r²SCAN run on NaRbBi2Te4 in C2 finished: theoretical energy gap = 1.11 eV